1. orthorhombic AgGaOS in Pmm2, #25: PW91 V/N 18.0 A^3/atom